At the r2SCAN meta-GGA level, palladium aluminum silicide (Pd₄AlSi) [Pnma, #62] shows an absorption cross section per unit volume of a small sphere in water from 400 to 700 nm of 19 μm²/μm³ and an absorption cross section per unit volume of a small sphere in water from 700 to 1350 nm of 7.1 μm²/μm³.